Calculated properties

According to r2SCAN meta-GGA, a neutral vacancy on the zinc sublattice in hexagonal BaZnGe (P6<sub>3</sub>/mmc, #194) (Zn-rich limit) has a formation enthalpy of 1.3 eV.

At the r2SCAN meta-GGA level, a neutral vacancy on the iron sublattice in tetragonal Fe<sub>7</sub>Co (I4/mmm, #139) (Wyckoff 2a, (x, y, z) = (0, 0, 0), Fe-rich chemical potentials) shows a formation enthalpy of 1.6 eV.

According to r2SCAN meta-GGA, a neutral vacancy on the boron sublattice in orthorhombic MnB<sub>4</sub> (Pnnm, #58) (4g site at (0.23, 0.68, 0), under B-rich conditions) has a formation enthalpy of 1.4 eV.

According to r2SCAN meta-GGA, a neutral vacancy on the titanium sublattice in monoclinic TiSn<sub>9</sub>O<sub>20</sub> (C2/m, #12) (Ti-rich limit) has a formation enthalpy of 16.4 eV.

According to r2SCAN meta-GGA, a neutral vacancy on the tellurium sublattice in tetragonal BaCuTeF (P4/nmm, #129) (Te-rich limit) has a formation enthalpy of 2.7 eV.

At the r2SCAN meta-GGA level, a neutral O vacancy in CaNb2O6 (Pbcn) (site 8d at 0.09 0.1 0.6, O-rich) shows a formation enthalpy of 5.8 eV.

According to r2SCAN meta-GGA, a neutral vacancy on the phosphorus sublattice in hexagonal CaAgP (P-62m, #189) (Wyckoff 1a, (x, y, z) = (0, 0, 0), P-rich chemical potentials) has a formation enthalpy of 2.5 eV.

At the r2SCAN meta-GGA level, a neutral vacancy on the strontium sublattice in hexagonal SrAl<sub>2</sub>As<sub>2</sub> (P6<sub>3</sub>/mmc, #194) (Sr-rich limit) shows a formation enthalpy of 2.5 eV.

According to r2SCAN meta-GGA, a neutral vacancy on the oxygen sublattice in rhombohedral Li<sub>7</sub>TaO<sub>6</sub> (R3, #146) (9b site (0.05, 0.68, 0.09), under O-rich conditions) has a formation enthalpy of 7.0 eV.

According to r2SCAN meta-GGA, a neutral vacancy on the oxygen sublattice in delafossite CuScO<sub>2</sub> (R-3m, #166) (O-rich limit) has a formation enthalpy of 5.7 eV.

At the r2SCAN meta-GGA level, a neutral missing O atom in Sr2ZrIrO6 (I4/m) (8h position, fractional coordinates 0.21, 0.3, 0, under oxygen-rich conditions) shows a formation enthalpy of 4.3 eV.

According to r2SCAN meta-GGA, a neutral vacancy on the zinc sublattice in cubic LaZn<sub>13</sub> (Fm-3c, #226) (8b site (0, 0, 0), under Zn-rich conditions) has a formation enthalpy of -0.2 eV.

At the r2SCAN meta-GGA level, a neutral vacancy on the magnesium sublattice in olivine-type CaMgGeO<sub>4</sub> (Mg-rich limit) shows a formation enthalpy of 9.8 eV.

At the r2SCAN meta-GGA level, a neutral vacancy on the oxygen sublattice in cubic Zn<sub>4</sub>B<sub>6</sub>O<sub>13</sub> (I-43m, #217) (Wyckoff 2a, (x, y, z) = (0, 0, 0), O-rich chemical potentials) shows a formation enthalpy of 4.6 eV.

At the r2SCAN meta-GGA level, a neutral vacancy on the molybdenum sublattice in B19 MoRh (Mo-rich limit) shows a formation enthalpy of 2.6 eV.

At the r2SCAN meta-GGA level, a neutral vacancy on the iron sublattice in allabogdanite (Fe<sub>2</sub>P) (4c site (0.02, 0.25, 0.16), under Fe-rich conditions) shows a formation enthalpy of 1.0 eV.